Simulation summary

AM05 predicts that the (100) surface of La2Sc2BiSb in I4mm, no. 107 (slab thickness = 9.0 Å) has a WF of 2.70 eV.
DFT-PBEsol predicts that the (11-20) surface of AlB2-type BaGa2 (slab thickness = 13.1 Å) has a WF of 3.19 eV.
DFT-r2SCAN predicts that the (110) surface of ordered Hf0.5Zr1.5Pd in P4mm, no. 99 (slab thickness = 9.3 Å) has a WF of 3.76 eV.
PBEsol+SOC gives the (100) surface of CoAg3Cu2 in C2/m, no. 12 (slab thickness = 4.1 Å) a WF of 4.52 eV.
DFT-r2SCAN gives the (010) surface of Y6PtZn5 in Cmmm, no. 65 (slab thickness = 14.9 Å) a WF of 3.58 eV.
HSEsol gives the (0001) surface of D019 Co3Pt in P63/mmc (4.1 Å film) a WF of 4.70 eV.
HISS predicts that the (110) surface of MgNb2Rh3 in P4/mmm, no. 123 (slab thickness = 8.3 Å) has a WF of 4.46 eV.
DFT-r2SCAN gives the (110) surface of ordered IrIn0.5Ga0.5 in P4/mmm, no. 123 (slab thickness = 8.4 Å) a WF of 4.84 eV.